Within rev-vdW-DF2, P2 on Mo(321) (remark: some starts fell apart, so it may be short-lived) is found to have a shortest bond from adsorbate P to surface Mo of 2.44 Å and a P-P bond length within the adsorbate of 2.22 Å.
a 6-atom Ir cluster on bare β-Mo$_{2}$N(001) (no reaction with the surface) was studied in RPBE (remark: the same calculation in r2SCAN+rVV10 missed its lab check; rests on an intact structure that is metastable against reacting with the surface; the flat form isn't level), where its energy of the heaped or upright form less the flat-lying form equals 0.20 eV.
wurtzite AlN with 16.7% Mg and 16.7% Hf on the cation sublattice (zero stress, one Al$_{32}$Mg$_{8}$Hf$_{8}$N$_{48}$ special quasirandom structure (SQS)) was studied in DFT-PBEsol (remark: not checked against measurements), where its lattice constant a equals 3.244 Å and its lattice constant c equals 5.033 Å.
Within PBEsol on r²SCAN geometries, one impact of a neutral 15 eV He atom on bare W(100) (incident along the normal, on a line that passes 1.45 Å from W at the top and 1.70 Å from W at the top, slab at 0 K, at the moment of the greatest force on the projectile) (remark: not checked against measurements; one trajectory, not a mean) is found to have a potential energy (relative to the slab at rest and the projectile far away) of 13.01 eV.
Within RPBE, Ti substituting for Al at the metastable form of the Σ5 (310)[001] symmetric tilt grain boundary in θ-CuAl2 (one solute atom per 0.91 nm²) (remark: not checked against measurements) is found to have a Rice-Wang change in the work of separation per solute atom (negative if embrittling) (solute at its most stable site on either fracture surface) of 0.69 eV.
Within HSE06 on r²SCAN geometries, an In atom (bonded to 6 O; 3.88 Å from the defect) at an O vacancy (charge +2; the missing O was bonded to 3 In; nearest metals In at 2.2 Å, In at 2.3 Å, In at 2.6 Å, Ga at 3.3 Å and Zn at 3.7 Å) in amorphous InGaZnO4 of low density (4.75 g/cm³) (remark: such values missed their lab check, which had only other elements; a learned potential made the glass; includes a lasting rearrangement of the glass) is found to have a quadrupole coupling C_Q of ¹¹⁵In of -238 MHz.
the Σ31 (651)[-111] symmetric tilt grain boundary in rock-salt TiN was studied in RPBE (remark: not checked against measurements), where its work of separation equals 1.72 J/m².
the reaction CH3NC(CH2)NCH2* → CH3NC(CH2)NCH* + H* on Ru(10-11) was studied in rev-vdW-DF2, where its C-H distance in the transition state (breaking bond) equals 1.66 Å, its magnitude of the transition state's imaginary frequency (rigid slab) equals 814 cm-1, its net Bader charge on the adsorbate in the transition state equals -1.02 e and its zero-point correction to the forward barrier equals -0.16 eV.